Calculated properties

Within r²SCAN, Hf4Rh5Pt (space group C2/m) is found to have a CIELAB lightness L* of 76, a CIELAB red-green coordinate a* of -1, a b* of 4 and a C* (CIELAB color) of 4.